Simulation summary

formula  case  theory  remark  calculated mean height above the valence band edge of the impurity band in the forbidden gap [eV]  calculated low-energy edge of the impurity band in the forbidden gap, measured from the VB top [eV]  calculated in-gap impurity band top (VBM = 0) [eV]  in-gap impurity band (IB) occupancy [%]  Sb-projected weight of the in-gap impurity band [%]  combined contribution of the sites adjacent to the Sb dopant to the in-gap defect band [%]
Sb-doped ZnO (P63mc, 6.25% of Zn sites substituted, 2.6×10²¹ cm⁻³)  periodic array of neutral dopants, at the undoped r2SCAN lattice, site symmetry 1, no spin-orbit coupling  HSE06 on r2SCAN geometries  not checked against measurements; another form is close in energy, and other methods may prefer it; its carriers are neither clearly free nor bound  0.60  0.12  0.77  100  26  56